First-principles data

DFT (r2SCAN) gives Ti6InSn in No. 25 (m/n superlattice, m = 1, n = 1) an avg. distance from Sn to its 12 NNs of 2.944 Å.